Q: What does r2SCAN+rVV10 give for the reaction Ru(C6H6)(chd) → C12H13Ru* + H* (by C-H scission; Ru(C6H6)(chd) = (benzene)(1,3-cyclohexadiene)ruthenium) at a full inhibitor layer of acetylacetone (enol) (bound by Hacac → C5H7O2* + ½ H2; 2.5 per nm²), less one molecule per cell, on bare Ru(0001) (1.57 nm² cell) (remark: a spectator ligand has slipped on or left its metal)?
A: The reacting C-H distance at the transition state is 1.56 Å, the reacting H-Ru distance at the transition state is 1.66 Å and the reacting C-Ru distance at the transition state is 2.22 Å.

Task: estimate the r2SCAN+rVV10 result for the reaction Hf(NEtMe)4 → C12H31HfN4* + H* (by C-H scission; Hf(NEtMe)4 = tetrakis(ethylmethylamido)hafnium) at a full inhibitor layer of 3-hexyne (bound by hexyne → C6H9* + ½ H2; 2.7 per nm²), less one molecule per cell, on bare copper(111) (in-plane cell area 1.48 nm²) (remark: the inhibitors move aside, over an unknown barrier).
Answer: reacting C-H distance at the transition state 2.07 Å, reacting H-Cu distance at the transition state 1.83 Å and reacting C-Cu distance at the transition state 3.49 Å

Task: estimate the r2SCAN+rVV10 result for the reaction Mo(PhEt)2 → C16H19Mo* + H* (by C-H scission; Mo(PhEt)2 = bis(ethylbenzene)molybdenum) at a full inhibitor layer of trimethoxy(propyl)silane (bound by Si(nPr)(OMe)3 → SiC5H13O2* + CH2O* + ½ H2; 2.0 per nm²) on bare tungsten(110) (in-plane cell area 1.48 nm²) (remark: the inhibitors move aside, over an unknown barrier).
Answer: reacting C-H distance at the transition state 1.53 Å, reacting H-W distance at the transition state 2.93 Å and reacting C-W distance at the transition state 2.54 Å